First-principles data

compound & system & functional & remark & result \\
\hline
aqueous complexation equilibrium NbOCl(OH)3(H2O)⁻ + H⁺ + Cl⁻ = NbOCl2(OH)2(H2O)⁻ + H2O & - & ωB97M-V/SMD//B3LYP-D4 with no outer waters and a literature proton hydration energy & not checked against measurements, and ωB97M-V/SMD's mean absolute error on binding constants is 8.1 log units & log10 of the equilibrium constant at 25 °C 6.3; standard Gibbs energy of reaction at 25 °C -36.0 kJ/mol \\
the aqueous equilibrium [SiO2(OH)2]²⁻ + C2H5NO2 + H2O ⇌ [Si(C2H4NO2)(OH)5]²⁻ & ligand, in any protonation state: glycinate & r2SCAN-D4/SMD//B3LYP-D4 with 12 explicit outer waters & not checked against measurements, and ωB97M-V/SMD's mean absolute error on binding constants is 1.8 log units & log10 of the equilibrium constant at 25 °C -10.7 \\
aqueous equilibrium [AsO2(OH)2]⁻ + C2H5NO2 + H2O ⇌ [As(C2H4NO2)(OH)5]⁻ & ligand, in any protonation state: glycinate & PBE0-D3(BJ)/SMD//B3LYP-D4 with 12 explicit outer waters & not checked against measurements, and ωB97M-V/SMD's mean absolute error on binding constants is 1.8 log units & log10 of the equilibrium constant at 25 °C -12.5 \\
reaction [MoO$_{2}$Cl(OH)(H$_{2}$O)$_{2}$] + Cl⁻ + H⁺ ⇌ [MoO$_{2}$Cl$_{2}$(H$_{2}$O)$_{2}$] + H$_{2}$O in aqueous solution & - & ωB97M-V/C-PCM//B3LYP-D4 with no outer waters and a literature proton hydration energy & not checked against measurements, and ωB97M-V/SMD's mean absolute error on binding constants is 8.1 log units & log10 of the equilibrium constant at 25 °C -0.1 \\
reaction [MoCl$_{3}$(OH)(H$_{2}$O)$_{2}$] + Cl⁻ + H⁺ ⇌ [MoCl$_{4}$(H$_{2}$O)$_{2}$] + H$_{2}$O in aqueous solution & - & r2SCAN-D4/SMD//B3LYP-D4 with 12 explicit outer waters & not checked against measurements, and ωB97M-V/SMD's mean absolute error on binding constants is 1.8 log units & log10 of the equilibrium constant at 25 °C -5.9 \\
reaction of [Zr(C$_{2}$O$_{4}$)(OH)$_{2}$(H$_{2}$O)$_{3}$] with C$_{2}$H$_{2}$O$_{4}$ in water to give [Zr(C$_{2}$O$_{4}$)$_{2}$(H$_{2}$O)$_{4}$] and H$_{2}$O & ligand, in any protonation state: oxalate & PBE0-D3(BJ)/SMD//B3LYP-D4 with 12 explicit outer waters & not checked against measurements, and ωB97M-V/SMD's mean absolute error on binding constants is 1.8 log units & log10 of the equilibrium constant at 25 °C 9.7 \\
the aqueous equilibrium [WO(OH)3(H2O)2] + HF ⇌ [WOF(OH)2(H2O)2] + H2O & - & r2SCAN-D4/SMD//B3LYP-D4 with 12 explicit outer waters & not checked against measurements, and ωB97M-V/SMD's mean absolute error on binding constants is 1.8 log units & log10 of the equilibrium constant at 25 °C 3.4 \\
the aqueous equilibrium [TaO(OH)3(H2O)2] + C5H8O2 ⇌ [Ta(C5H7O2)(OH)4] + 2 H2O & ligand, in any protonation state: acetylacetonate & ωB97M-V/C-PCM//B3LYP-D4 with no outer waters & not checked against measurements, and ωB97M-V/SMD's mean absolute error on binding constants is 8.1 log units & log10 of the equilibrium constant at 25 °C 10.9 \\
ligand exchange between [MoO$_{4}$]²⁻ and C$_{2}$H$_{4}$O$_{3}$ in water (yielding [MoO$_{3}$(C$_{2}$H$_{2}$O$_{3}$)]²⁻ + H$_{2}$O) & ligand, in any protonation state: glycolate & ωB97M-V/SMD//B3LYP-D4 with no outer waters & not checked against measurements, and ωB97M-V/SMD's mean absolute error on binding constants is 8.1 log units & log10 of the equilibrium constant at 25 °C 6.0; standard Gibbs energy of reaction at 25 °C -34.1 kJ/mol \\
exchange reaction C$_{2}$H$_{2}$O$_{4}$ + [SiO(OH)$_{3}$]⁻ ⇌ H$_{2}$O + [Si(C$_{2}$O$_{4}$)(OH)$_{3}$]⁻ in aq. solution & ligand, in any protonation state: oxalate & PBE0-D3(BJ)/SMD//B3LYP-D4 with no outer waters & not checked against measurements, and ωB97M-V/SMD's mean absolute error on binding constants is 8.1 log units & log10 of the equilibrium constant at 25 °C 12.4 \\
reaction [Zr(OH)$_{4}$(H$_{2}$O)$_{2}$] + CH$_{3}$O$_{3}$S⁻ + H⁺ ⇌ [Zr(CH$_{3}$O$_{3}$S)(OH)$_{3}$(H$_{2}$O)$_{2}$] + H$_{2}$O in aqueous solution & ligand, in any protonation state: methanesulfonate & ωB97M-V/C-PCM//B3LYP-D4 with no outer waters and a literature proton hydration energy & not checked against measurements, and ωB97M-V/SMD's mean absolute error on binding constants is 8.1 log units & log10 of the equilibrium constant at 25 °C 7.4 \\
reaction [TaO(OH)$_{3}$(H$_{2}$O)$_{2}$] + C$_{2}$H$_{5}$NO$_{2}$ ⇌ [TaO(C$_{2}$H$_{4}$NO$_{2}$)(OH)$_{2}$(H$_{2}$O)] + 2 H$_{2}$O in aqueous solution & ligand, in any protonation state: glycinate & ωB97M-V/SMD//B3LYP-D4 with no outer waters & not checked against measurements, and ωB97M-V/SMD's mean absolute error on binding constants is 8.1 log units & log10 of the equilibrium constant at 25 °C 6.5; standard Gibbs energy of reaction at 25 °C -37.2 kJ/mol \\
exchange reaction C$_{2}$H$_{4}$O$_{3}$ + [SiO(OH)$_{3}$]⁻ ⇌ H$_{2}$O + [Si(C$_{2}$H$_{2}$O$_{3}$)(OH)$_{3}$]⁻ in aq. solution & ligand, in any protonation state: glycolate & PBE0-D3(BJ)/SMD//B3LYP-D4 with 12 explicit outer waters & not checked against measurements, and ωB97M-V/SMD's mean absolute error on binding constants is 1.8 log units & log10 of the equilibrium constant at 25 °C 2.8 \\
aqueous-phase association [Sb(OH)$_{3}$] + C$_{4}$H$_{6}$O$_{6}$ ⇌ [Sb(C$_{4}$H$_{4}$O$_{6}$)(OH)(H$_{2}$O)$_{2}$] & ligand, in any protonation state: L-tartrate & r2SCAN-D4/SMD//B3LYP-D4 with 12 explicit outer waters & not checked against measurements, and ωB97M-V/SMD's mean absolute error on binding constants is 1.8 log units & log10 of the equilibrium constant at 25 °C 4.4 \\
the aqueous equilibrium [Ti(OH)4(H2O)2] + C6H9NO6 ⇌ [Ti(C6H6NO6)(OH)(H2O)] + 4 H2O & ligand, in any protonation state: nitrilotriacetate & LC-ωPBE-D3(BJ)/SMD//B3LYP-D4 with no outer waters & not checked against measurements, and ωB97M-V/SMD's mean absolute error on binding constants is 8.1 log units & log10 of the equilibrium constant at 25 °C 22.1 \\
exchange reaction C$_{2}$H$_{5}$NO$_{2}$ + [Si(C$_{2}$H$_{4}$NO$_{2}$)(OH)$_{4}$]⁻ ⇌ H$_{2}$O + [Si(C$_{2}$H$_{4}$NO$_{2}$)$_{2}$(OH)$_{3}$]⁻ in aq. solution & ligand, in any protonation state: glycinate & ωB97M-V/SMD//B3LYP-D4 with no outer waters & not checked against measurements, and ωB97M-V/SMD's mean absolute error on binding constants is 8.1 log units & log10 of the equilibrium constant at 25 °C -4.4; standard Gibbs energy of reaction at 25 °C 25.2 kJ/mol \\